Crystal, Space group, System, Functional, Remark, Result
rhombohedral Al₄C₃, -, applied [11̄00]–[0001] shear of +3.38%, r²SCAN, -, static dielectric constant 16.1
Ba₂Ca₂SbTe₂Cl, I4/mmm, -, AM05, -, hole mass (harmonic mean over directions) 0.340 m_e
Cd2Sn2As2BiSb, C2, +1.2% uniaxial strain along [100], r²SCAN, -, volume 32.3 Å³/atom
LiNaMoO4, I-4, -, r²SCAN, without LO-TO splitting, highest zone-center phonon 912 cm-1